Compound, Space group, System, Method, Result, experiment
CaF2-type nickel disilicide, -, -, DFT (PBEsol), lattice constant a 5.3899 Å, a = 5.39 Å (fluorite)
Pd3Te2, "Cmcm, #63", lattice constants a < c < b, DFT (r2SCAN), lattice constant a 3.896 Å; lattice constant b 12.812 Å; lattice constant c 7.949 Å, -